Simulation summary

Within r²SCAN+rVV10, a Pca2_1 Hf₀.₅Zr₀.₅O₂ (101) slab in vacuum (8 cation layers) (polar axis: c, ordering: alternate Hf/Zr planes, positive-face adsorbate: Cl⁻, negative-face adsorbate: H⁺, coverage: 1 of each per 37 Å² cell) (remark: not checked against measurements; the bare film is only metastable; sensitive to the arrangement of H) is found to have a change in ionisation energy from the bare film (from the bulk band edge, mean of both faces) of 0.11 eV.

a Pca2_1 ZrO₂ (010) slab in vacuum (4 cation layers) (polar axis along c, 2 H₂O adsorbed on each surface per 27 Å² cell) was studied in r²SCAN+rVV10 (remark: not checked against measurements; the bare film is only metastable; it may have no barrier to the lower form; sensitive to the arrangement of H; only metastable), where its change in ionisation energy from the bare film (from the bulk band edge, mean of both faces) equals -0.42 eV.

Within one-shot HSE06 on r²SCAN+rVV10 orbitals and geometries, a free-standing (110) film of 10 cation layers cut from rock salt (Fm-3m) ZnO (2×2 cell, with 5 H2O taken up on each face per 51 Å² cell) (remark: not checked against measurements; some molecules are loosely bound and turn easily; sensitive to the arrangement of H) is found to have a change in ionisation energy from the bare film (from the bulk band edge, mean of both faces) of -0.31 eV.

Within HSE06 on r²SCAN+rVV10 geometries, an unsupported 6-cation-layer HfO₂ (100) slab cleaved from the antipolar Pbca phase (Miller indices referred to a 10.0 × 5.2 × 5.0 Å cell, 2 NH₃ adsorbed per 26 Å² surface cell on each side) (remark: not checked against measurements; the bare film is only metastable; sensitive to the arrangement of H) is found to have a change in ionisation energy from the bare film (from the bulk band edge, mean of both faces) of -3.43 eV.